ZnSn₂ (Fm3̄m, no. 225), neutral hydrogen interstitial, supercell size: 24 atoms, chemical potential limit: Sn-rich by DFT-PBEsol -> formation energy 0.98 eV
Ti₂MnPt₂PdAl₂ (P4̄m2, no. 115), neutral antisite aluminum on the titanium sublattice, vs. pure elements, 32 atoms/cell by BEEF-vdW (remark: doubtful: it includes the strain energy of another functional's geometry) -> formation energy 0.06 eV
CsSc₃Cu₂Te₆ (C2/m, no. 12), neutral scandium vacancy (7-fold site), vs. pure elements, 36 atoms/cell by MACE-MPA-0 (machine-learned potential) -> formation energy 3.98 eV
In₃Al₂P₂As₃ (Imm2, no. 44), neutral antisite arsenic on the aluminum sublattice (next to 4 As), vs. pure elements, 30 atoms/cell by r2SCAN+D3(BJ) (remark: doubtful: it includes the strain energy of another functional's geometry) -> formation energy 2.56 eV
LaScGa₂ (P4/mmm, no. 123), neutral scandium vacancy, vs. pure elements, 32 atoms/cell by DFT-PBEsol -> formation energy 2.00 eV
La₅Pd₂Au (I4/mcm, no. 140), neutral antisite palladium on the gold sublattice, vs. pure elements, 32 atoms/cell by DFT-r2SCAN -> formation energy 0.23 eV
VNi₂Al (P4/mmm, no. 123), neutral vanadium vacancy, vs. pure elements, 32 atoms/cell by DFT-PBEsol -> formation energy 2.35 eV
Pb5SSe3Te (I4mm), neutral H interstitial, 30-atom cell, from the pure elements by DFT-HSE06 (remark: doubtful: it includes the strain energy of another functional's geometry) -> formation energy 1.97 eV
Ga₂BP₃ (P3m1, no. 156), neutral gallium vacancy (site 4 of 4), vs. pure elements, 48 atoms/cell by SevenNet-0+D3(BJ) (machine-learned potential) -> formation energy 1.57 eV
aluminum monoxycarbide (I4̄2d, no. 122), neutral hydrogen interstitial, vs. pure elements, 32 atoms/cell by rVV10 (remark: doubtful: it includes the strain energy of another functional's geometry) -> formation energy 2.11 eV
Ti₂Hf₂MoC₅ (R3̄m, no. 166), neutral carbon vacancy (next to 3 Hf and 3 Mo), vs. pure elements, 40 atoms/cell by DFT-HSE06 (remark: doubtful: it includes the strain energy of another functional's geometry) -> formation energy 0.00 eV
Sr3Ta2TiO9 (P-3m1), neutral O vacancy (next to 1 Ta and 1 Ti), 30-atom cell, from the pure elements by vdW-DF-cx (remark: doubtful: it includes the strain energy of another functional's geometry) -> formation energy 6.87 eV
Hf₂Sn₂S₅Se₃ (Pm, no. 6), neutral antisite tin on the sulfur sublattice (site 2 of 5), vs. pure elements, 24 atoms/cell by DFT-PBEsol (remark: doubtful: it includes the strain energy of another functional's geometry) -> formation energy 3.18 eV
YHSe₂, neutral selenium vacancy (3-fold site) in a sheet, vs. pure elements, 32 atoms/cell by DFT (LDA) (remark: doubtful: it includes the strain energy of another functional's geometry) -> formation energy 1.46 eV
TaRuCo2 (I4/mmm), neutral Ta vacancy, 32-atom cell, from the pure elements by DFT-HSE06 (remark: doubtful: it includes the strain energy of another functional's geometry) -> formation energy 5.57 eV
HfZr2TaSe8 (P2/m), neutral Hf-on-Zr antisite (site 2 of 2), 24-atom cell, from the pure elements by r2SCAN+rVV10 (remark: doubtful: it includes the strain energy of another functional's geometry) -> formation energy 0.06 eV
TlGeSbBr6 (P312), neutral Cu interstitial, 27-atom cell, from the pure elements by DFT (LDA) (remark: doubtful) -> formation energy 2.01 eV
CoAl₃ (Cmcm, no. 63), neutral cobalt vacancy, supercell size: 24 atoms, chemical potential limit: Al-rich by WC (remark: doubtful: it includes the strain energy of another functional's geometry) -> formation energy 0.48 eV
half-Heusler MgPtSn, neutral platinum vacancy, vs. pure elements, 24 atoms/cell by DFT-PBEsol -> formation energy 2.10 eV
USb (Fm-3m), neutral U vacancy, 32-atom cell, Sb-rich by DFT-PBEsol -> formation energy 1.01 eV
TiWN₂ (P3m1, no. 156), neutral titanium vacancy (site 2 of 2), vs. pure elements, 32 atoms/cell by DFT-r2SCAN -> formation energy 2.81 eV
Sc5Co2Ag (Fmmm), neutral Ag-on-Co antisite, 32-atom cell, from the pure elements by SevenNet-0 (machine-learned potential) -> formation energy 0.53 eV
La₄Ag₂O (I4/mmm, no. 139), neutral lanthanum vacancy (next to 1 Ag and 1 O), vs. pure elements, 35 atoms/cell by DFT-HSE06 (remark: doubtful: it includes the strain energy of another functional's geometry) -> formation energy 1.89 eV
Cs₂Li₂ThSe₄ (C2/m, no. 12), neutral selenium vacancy (3-fold site), vs. pure elements, 27 atoms/cell by PET-OMat-S (machine-learned potential) -> formation energy 4.58 eV